TaNi2Ag intermetallic [P4/mmm] by vdW-DF2 (remark: without LO-TO splitting) → highest-frequency Γ mode without LO–TO splitting 187 1/cm
LaAgZnGa2 intermetallic [I-4m2] by DFT-HSE06 → incompressibility 77 GPa
RbKAuBi intermetallic [Ama2] by DFT-r2SCAN (remark: without LO-TO splitting) → highest-frequency Γ mode without LO–TO splitting 149 1/cm
A-type yttrium sesquioxide [P-3m1], pressure: 8 GPa by DFT-PBEsol → lowest optical-branch frequency at the BZ center (negative for an imaginary mode) 151.0 1/cm, relative permittivity ε_r (electronic contribution, averaged over directions) 4.545, long-wavelength refractive index n_∞ averaged over polarisation directions 2.132, extraordinary minus ordinary refractive index -0.036; vs expt.: Y2O3 (Ia-3) at ambient pressure: electronic permittivity = 3.7 (from n squared), refractive index = 1.92 (mean index)
K3H3Br2ClI3 [P1] by DFT (LDA) → average volume per atom 33 Å³/atom
WSTe [R3m], pressure: 1.5 GPa by r2SCAN+D3(BJ) → average volume per atom 21 Å³/atom
cobalt telluride CoTe5 [P2/m], pressure: 2 GPa by PET-OMat-S (machine-learned potential) (remark: doubtful; without LO-TO splitting) → highest-frequency Γ mode without LO–TO splitting 222 1/cm
AgAuCdSiS4 [I-4] by DFT-HSE06 → theoretical minimum direct energy gap 1.729 eV, m_h* (harmonic average over directions) 0.862 m_e
V2CN [Amm2] by DFT-HSE06 → incompressibility 305 GPa
scandium barium tin oxide Sc2BaSnO6 [R3] by DFT-r2SCAN → lowest optical-branch frequency at the BZ center (negative for an imaginary mode) 106.7 1/cm, relative permittivity ε_r (electronic contribution, averaged over directions) 4.263, long-wavelength refractive index n_∞ averaged over polarisation directions 2.065, extraordinary minus ordinary refractive index -0.073
Ta5W intermetallic [P-3m1], pressure: 16 GPa by SevenNet-l3i5 (machine-learned potential) → average volume per atom 17 Å³/atom
gold aluminum selenide AuAlSe2 [I-42d] by DD-PBE0 → theoretical electronic band gap 0.9 eV
Li2BaMg2Ga2 [R-3m] by PET-OMAD-S (machine-learned potential) → lowest optical-branch frequency at the BZ center (negative for an imaginary mode) 61.35 1/cm
ordered BeS0.5Se0.5 [P-4m2], pressure: 8 GPa by DFT-r2SCAN → ΔV/V -7.546 %
Sn2GeC5 [P3m1] by HISS (remark: doubtful) → theoretical minimum direct energy gap 0.431 eV
SrAu2AlSn intermetallic [Imm2] by DFT-r2SCAN → theoretical electronic band gap 0.0 eV